reduced-density amorphous InGaZnO4 (ρ = 5.53 g cm⁻³), hydroxyl's O at interstitial H (charge -1; with two electrons trapped on metals) by r2SCAN ΔSCF (remark: a learned potential made the glass; without the cell's charged background, about 0.2 eV higher per unit of positive charge; some sites may ionize in a larger cell; some sites aren't minima in HSE06; most sites include a lasting rearrangement of the glass; most sites are probably less stable than at charge +1) -> avg. ΔBE(O 1s) (32 sites, vs. mean O BE of the defect-free film) 1.03 eV, lowest O 1s core-level shift among 32 sites, relative to the mean O 1s binding energy of the defect-free film -0.04 eV, shift in O 1s core-electron binding energy (ΔCEBE) from the O average of the film without defects, maximum of 32 sites 2.42 eV, O 1s core-level binding energy shift relative to the O average in the defect-free film, averaged over the 5 sites bonded to 1 Ga and 1 Zn 1.35 eV, mean O 1s core-level binding-energy shift over the 3 sites bonded to 2 In (relative to the O mean in the defect-free film) 0.47 eV, mean O 1s core-level binding-energy shift over the 3 sites bonded to 3 In (relative to the O mean in the defect-free film) 0.62 eV
α-quartz SiO2 [P3221], Hg on Si's site, charge -2, atom: O with 1 Si at 1.57 Å and 1 Hg at 2.13 Å, 2.1 Å from the defect by HSE06 ΔSCF on r2SCAN geometries (remark: such values missed their lab check) -> O 1s XPS chemical shift relative to the defect-free host -4.09 eV